{"compound": "alpha-zirconium", "method": "r²SCAN", "ε′(633 nm)": -4.5, "imaginary dielectric function ε2(633 nm)": 30}
{"compound": "Pd5TaP", "space_group": "P4/mmm, No. 123", "method": "r²SCAN", "bandgap calculated with spin–orbit coupling (SOC) [eV]": 0.00}
{"compound": "K2MgI2Br2", "space_group": "C2/m", "method": "r2SCAN+rVV10 shifted to the HSE06 gap", "direct absorption edge (α = 1 μm⁻¹) [eV]": 4.73, "computed onset–gap separation (E_onset − E_gap) [eV]": 0.15, "direct absorption edge (α = 10 μm⁻¹) [eV]": 5.34, "direct contribution to the absorption coefficient at 589 nm [per μm]": 0.00, "ideal solar cell efficiency for a 0.5 μm thick absorber with direct absorption only [%]": 0.0}
{"compound": "Ba2SmMoO6", "space_group": "P-1", "method": "r2SCAN+U", "magnitude of CQ(Mo) [MHz]": 3.77, "frequency of the uppermost Mo NQR line [MHz]": 1.13}